We ran r²SCAN+rVV10 on SiMeCl3 adsorbed on bare CoSi2(111), ending in a Si-Co-Si trilayer (coverage 0.91 per nm², intact) (remark: at best metastable, as a reacted form is lower in r2SCAN+rVV10) and found that its min. nonbonded d(Cl···Si), Cl in adsorbate, Si in surface is 3.81 Å, its largest adsorption-induced change in Si-Cl bond length is 0.006 Å, its largest adsorption-induced change in Si-C bond length is -0.003 Å and its largest adsorption-induced change in C-H bond length is 0.002 Å.